Calculated properties

With AFQMC on cohesion (with the RPA's size correction), we obtain for Ruddlesden-Popper Sr$_2$ZrO$_4$ (I4/mmm) a cohesive energy by AFQMC of 6.31 eV per atom and a share of the cohesive energy that comes from correlation of 32 %. With DFT-r2SCAN, we obtain for TiVN$_2$ (I4$_1$/amd) a volume of 9.3 Å³ per atom.